{"formula": "Al4 Cu2 Ni1", "sg": "I4/mmm, no. 139", "xc": "PBEsol", "lowest optical phonon at the zone centre (negative if imaginary) [cm⁻¹]": 69.50, "resistivity from phonons at 300 K (in the basal plane) [μΩ cm]": 6.686, "resistivity from phonons at 300 K (along c) [μΩ cm]": 6.152, "electron-phonon coupling constant λ": 0.250, "electrons' mean free path at 300 K [nm]": 19.74}
{"formula": "In1 Sr1 Zn2", "sg": "F4̄3m, no. 216", "case": "lattice parameters set to SrMg₂In values", "xc": "HISS", "remark": "without LO-TO splitting", "highest zone-center phonon frequency [cm-1]": 129}
{"formula": "Ag2 Sn3", "sg": "P3̄m1, no. 164", "xc": "r²SCAN", "lowest optical phonon at the zone centre (negative if imaginary) [cm⁻¹]": 46.85}
{"formula": "Hf1 N4 Ti3", "sg": "Pm3̄m, no. 221", "xc": "r²SCAN", "density of states within about 0.2 eV of the Fermi level [states/eV per atom]": 0.427}
{"formula": "alpha-tungsten diphosphide", "case": "ε_[100] = +3%, uniaxial", "xc": "SG4", "density of states within about 0.2 eV of the Fermi level [states/eV per atom]": 0.308, "energy relative to the unstrained cell [meV/atom]": 15.68, "uniaxial stress, positive in tension [GPa]": 11.33}
{"formula": "Hg3ZnSTe3", "sg": "R3m", "case": "+1.2% biaxial strain in the (11-20) plane", "xc": "mBJ", "computed band gap [eV]": 0.58}
{"formula": "Ba2 Bi1 O6 Ta1", "sg": "C2/m, no. 12", "case": "ε_[001] = +2%, uniaxial", "xc": "PBEsol", "energy relative to the unstrained cell [meV/atom]": 3.188, "uniaxial stress, positive in tension [GPa]": 3.318}
{"formula": "potassium azide (KN₃)", "sg": "P4/mmm, no. 123", "xc": "HSE06", "computed smallest direct gap [eV]": 4.937}
{"formula": "As2 Ga4 N1 P1", "sg": "Amm2, no. 38", "xc": "r²SCAN", "volume [Å³/atom]": 19.0}
{"formula": "ZrSnO4", "sg": "P21/c", "xc": "PET-OMat-S (machine-learned potential)", "mean lattice thermal conductivity at 300 K [W/(m K)]": 13.60, "mean lattice thermal conductivity at 300 K with a single isotope of each element [W/(m K)]": 13.84}
{"formula": "Hg6SeTe5", "sg": "Pmm2", "xc": "PET-MAD-S 1.6 (machine-learned potential)", "remark": "metallic, and in good metals electrons carry most of the heat; the lattice part leaves out scattering by electrons, so may be too high", "mean lattice thermal conductivity at 300 K [W/(m K)]": 0.802, "mean lattice thermal conductivity at 300 K with a single isotope of each element [W/(m K)]": 0.803}
{"formula": "C1 Ga2 S1", "sg": "I4̄2d, no. 122", "xc": "HSEsol", "computed smallest direct gap [eV]": 2.432}
{"formula": "Cs2 Hg3 S8 Ti2", "sg": "P1̄, no. 2", "xc": "r²SCAN", "volume [Å³/atom]": 29.0}
{"formula": "Al3 As1 Sb2", "sg": "P3m1, no. 156", "case": "pressurized to 1 GPa", "xc": "LDA", "computed smallest direct gap [eV]": 0.422}
{"formula": "C1 La2 P3", "sg": "Imm2, no. 44", "xc": "PBEsol", "density of states within about 0.2 eV of the Fermi level [states/eV per atom]": 0.314}
{"formula": "Al1 Nb1", "sg": "Cmmm, no. 65", "xc": "r²SCAN", "density of states within about 0.2 eV of the Fermi level [states/eV per atom]": 0.434, "mean Fermi velocity [10⁵ m/s]": 5.599, "Drude plasma energy (mean over directions) [eV]": 5.509, "resistivity times mean free path, ρλ (mean over directions) [10⁻¹⁶ Ω m²]": 11.95}